ordered Hf0.75Ti0.25O2 in No. 215 / SevenNet-l3i5 (machine-learned potential) / volume 11 Å³ per atom